Calculations on the complex formed by the C vacancy and Si-site Ge in 4H-carborundum (No. 186) (4H polytype, charge +1, spin 1/2, on the hexagonal site of Si and the quasi-cubic site of C, about Cs symmetry, nucleus: C with 4 Si at 1.85 to 1.89 Å, 1.85 Å from the atom with the most spin, mean of 2 alike) with r²SCAN on HSE06 geometries (remark: in a test radical the isotropic part was over 25% off the all-electron value) yield an A_iso(¹³C) of 18.5 MHz and a ¹³C anisotropic hyperfine parameter b (A∥ = a + 2b) of 3.08 MHz.